First-principles data

According to mBEEF, Al5N3PAs [R3m] (at 5 GPa) has an electronic density of states near the Fermi level (within about 0.2 eV) of 0.115 states/eV per atom. At the DFT (r2SCAN) level, monoclinic Cu$_{2}$In$_{5}$ [C2/m] shows an electronic density of states near the Fermi level (within about 0.2 eV) of 0.381 states/eV per atom. According to vdW-DF2, cubic AlCuGaPt [F$\bar{4}$3m] has an electronic density of states near the Fermi level (within about 0.2 eV) of 0.241 states/eV per atom and a mean magnitude of the group velocity on the Fermi surface of 10.80 10⁵ m/s. According to DFT-PBEsol, Cr4CoNiB4 [Pmmm] (+2% biaxial strain in the (100) plane, other dimensions held) has an electronic density of states near the Fermi level (within about 0.2 eV) of 0.692 states/eV per atom, a ΔE vs. the undeformed cell of 13.69 meV/atom and a direction-averaged in-plane stress σ$_{ip}$ (positive for tension) of 12.31 GPa. According to r2SCAN+SOC, rhombohedral AgAl$_{4}$ [R$\bar{3}$m] (-3.6% uniaxial strain along [1-100]) has an electronic density of states near the Fermi level (within about 0.2 eV) of 0.288 states/eV per atom. According to vdW-DF-cx, CdLaPd2 [R-3m] has an electronic density of states near the Fermi level (within about 0.2 eV) of 0.514 states/eV per atom and a mean magnitude of the group velocity on the Fermi surface of 5.094 10⁵ m/s. At the AM05 level, trigonal CSiTiV [P$\bar{3}$m1] shows an electronic density of states near the Fermi level (within about 0.2 eV) of 0.423 states/eV per atom. According to DFT (LDA), cubic CoGaNiTa [F$\bar{4}$3m] has an electronic density of states near the Fermi level (within about 0.2 eV) of 0.954 states/eV per atom and a mean magnitude of the group velocity on the Fermi surface of 2.185 10⁵ m/s.